formula; space group; case; theory; remark; result; experiment
SnGeSe2; Pmc2_1, no. 26; two-dimensional (2D) nanosheet, 1-layer slab; GGA-PBE; doubtful; electron affinity 3.40 eV; -
hcp elemental iron; -; (10-10) slab, 12.8 Å thin film; EAM (force field); -; surface energy 1.53 J/m2; Fe (phase not stated): mean surface energy 1.95 J/m² (crystal-vapour)
Zn2HgMg2Te5; R3m, no. 160; (11-20) slab, 9.0 Å thin film; revPBE+D3(BJ); -; ionization energy 5.33 eV; -
TiZrHf2S8; P2/m, no. 10; two-dimensional (2D) nanosheet, 1-layer slab; HSE; -; ionization energy 6.81 eV; -
Cu4Ni; R-3m, no. 166; (10-11) slab, 4.3 Å thin film; GGA-PBEsol; -; work function 4.71 eV; -
ZnYAsO; P4/nmm, no. 129; neutral Y-on-Zn antisite (Y_Zn), 32-atom simulation cell, with respect to the elemental phases; MACE-MPA-0 (machine-learned potential); -; defect formation energy -0.56 eV; -
Zn2HgSeTe2; P3m1, no. 156; (11-20) slab, 8.6 Å thin film; GGA-PBEsol; -; computed smallest direct gap 1.280 eV; -
β-zirconium monosilicide; Cmcm, no. 63; (001) slab, 13.2 Å thin film; GGA-PBE; -; work function 3.56 eV; -
MoWO4; Pc; -; PET-OMAD-S (machine-learned potential); -; "shear modulus (Hill average) 113.7 GPa; Young's modulus (Hill average) 299.6 GPa; highest zone-centre vibration of the computed cell 772.1 cm⁻¹"; -
WSSe; R3m, no. 160; two-dimensional (2D) nanosheet, layer count 2; PBE+D3(BJ); doubtful; ionization energy 4.23 eV; -
GaInBP3; P3m1, no. 156; (11-20) slab, 3.7 Å thin film; PET-OMat-S (machine-learned potential); -; surface energy 0.25 J/m2; -
BeCd5S3Se3; P3m1, no. 156; Cl-for-S substitution (Cl_S) (site 1 of 3), 1-in-12 replacement; RPBE; doubtful: it includes the strain energy of another functional's geometry; substitution energy 0.42 eV; -
Al2NP; R3m; (11-20) surface, 5.2 Å film; r²SCAN; -; ionization energy 5.40 eV; -
NbTa3; Fm-3m, no. 225; -; PET-OMAD-S (machine-learned potential); -; bulk modulus 169 GPa; -
AlZrN2; P-3m1, no. 164; (10-10) slab, 5.2 Å thin film; BLYP; doubtful: it includes the strain energy of another functional's geometry; surface energy 1.16 J/m2; -
Zn2PBr; P3m1, no. 156; two-dimensional (2D) nanosheet, 1-layer slab; PBEsol+D3(BJ); -; energy of formation -0.15 eV/atom; -